r2SCAN run on KOsBr₆ (space group R3̄m), pressure: 1 GPa finished: highest spin moment of any atom = 2.055 μ_B
optB88-vdW run on RbCrSnSe₄ (space group P1) finished: highest spin moment of any atom = 3.097 μ_B
r2SCAN run on CrNiF6 (space group R-3) finished: highest spin moment of any atom = 1.824 μ_B
HSE06 run on Cr₂VNb₂N₅ (space group P1) (remark: doubtful) finished: highest spin moment of any atom = 2.700 μ_B
HSE06 run on rutile VO2 (space group P42/mnm), +1.12% shear strain between [110] and [001] (remark: doubtful: the cells may be in different spin or electronic states, so their differences needn't come from the stated change) finished: highest spin moment of any atom = 0.909 μ_B
rev-vdW-DF2 run on chromium sulfide chloride (CrSCl) (space group P3m1) finished: highest spin moment of any atom = 2.914 μ_B, magnetocrystalline anisotropy K per atom (K > 0 for an easy axis) = 0.019 meV atom⁻¹, K_u = 0.156 MJ/m³, local orbital moment on the most magnetic species = -0.018 μ_B
RS-DDH run on Ag₂CuF₄ (space group Cmce), -0.5% equibiaxial strain in (001) finished: highest spin moment of any atom = 0.783 μ_B
N12 run on Ca₂AlCrF₁₀ (space group P1̄), pressure: 6 GPa finished: highest spin moment of any atom = 2.752 μ_B